AM05 predicts that SrAl<sub>2</sub>S<sub>4</sub> [No. 66] has a calculated widest gap near the Fermi level of 3.951 eV and a calculated gap between filled and empty levels of 3.951 eV.

GAM predicts that a (0001) slab of Bi<sub>3</sub>Se<sub>3</sub>O [No. 176] (film thickness 15.1 Å) has a calculated band gap of 0.00 eV.